fluorinated β-Ga2O3(010) with 11.6 F/nm², reaction Ga(NMe2)* + F* + HNMe2(g) → Ga(NMe2)2* + HF(g) at a top Ga atom (originally bonded to 3 F and 2 O), 1.37 nm^2 surface supercell by RPBE//r2SCAN+rVV10 (remark: not checked against measurements; a state may be metastable; the surface is metastable, as it has a lower form) => ligand uptake energy (negative = exothermic) 1.12 eV
(0001)-oriented β-Si3N4 with surface concentrations of 6.0 × 10¹⁴ NH2/cm² and 6.0 × 10¹⁴ NH/cm², N atom (in C6H23HfN6Ti; bonded to 2 H, Hf and Ti) of the adsorbed product of the step Hf-N-H* + Ti(NMe2)4 → Hf-N-Ti(NMe2)3* + HNMe2 (earlier: HfCl4 binds at N-H and loses Cl as HCl, then NH3 replaces the grafted group's Cl with NH2, releasing HCl (three times)), θ = 0.67 nm⁻² by r2SCAN on r2SCAN+rVV10 geometries (remark: the product may have lower forms) => net Bader charge of the nitrogen atom in the ground state -1.41 e, Bader charge of N with the core hole (hole charge included) -1.29 e, adsorbate Bader electron gain in the core-hole state (overstates charge transfer) 0.18
Si substituting for Al at the Σ3 (111)[1-10] symmetric tilt grain boundary in CsCl-type RuAl, 3.24 solute atoms per nm² by DFT (r2SCAN) (remark: the solute's site lies off the boundary plane) => closest Si-Ru approach 2.40 Å, closest Si-Al approach 2.99 Å, Bader charge of the Si solute 0.61 e, dilation normal to the GB plane relative to the clean GB 0.00 Å
c-silicon, Pd_Si–H_i center, total magnetization (μB): 0 for q = +1, 1 for q = 0 by DD-r2SCAN (remark: such values missed their lab check) => relaxation energy in charge state +1, from the equilibrium geometry of charge state 0 0.13 eV, HR factor, q = +1, starting at the q = 0 geometry 7.3, effective phonon energy ħΩ in charge state +1, along the +1/0 configuration coordinate 18 meV, relaxation energy in charge state 0, from the equilibrium geometry of charge state +1 0.11 eV, HR factor, q = 0, starting at the q = +1 geometry 7.1, effective phonon energy ħΩ in charge state 0, along the +1/0 configuration coordinate 16 meV
amorphous indium-zinc oxide (1:1 In:Zn), In atom (bonded to 5 O and 1 H; to 5 O without the defect; 2.35 Å from the defect) at an O vacancy holding two H (charge +2; as one H on metal and a hydroxyl; the missing O was bonded to 4 In; nearest metals In at 1.9 Å, In at 2.2 Å, In at 2.3 Å, In at 2.3 Å and Zn at 3.5 Å) by DFT (r2SCAN) (remark: such values missed their lab check, which had only other elements; a learned potential made the glass) => ¹¹⁵In quadrupolar coupling constant C_Q 162 MHz, asymmetry parameter of the nuclear quadrupole interaction 0.57
polar orthorhombic (Pca21) HfO2 with Gd on 3.12% of the cation sites, Sc on 3.12% of the cation sites and compensating vacancies on 1.56% of the O sites, stress-free, one quasi-random Hf30GdScO63 cell by r2SCAN+rVV10 (remark: not checked against measurements) => BH 223 GPa, Hill shear modulus, GH 112 GPa
cubic GaAs (gallium arsenide) (space group F-43m), H in an interstitial site at the intrinsic (111) stacking fault, net charge +1 e by HSE06 on r2SCAN geometries (VASP) (remark: not checked against measurements; uncertain by about 0.005 eV from the potential step across the fault) => minimum segregation energy over sites in the planar fault, for the side of the polar fault on which the defect has the lower energy, negative if bound to the fault -0.053 eV
adsorbed N2 on the Si0.5Ge0.5(100)-2×1 surface with singly H-terminated dimers (one H per dimer atom), adsorbed without dissociation, 0.82/nm² by rev-vdW-DF2//r2SCAN+rVV10 (remark: not checked against measurements; one random arrangement of the alloy) => ΔE_ads (negative means binding) -0.11 eV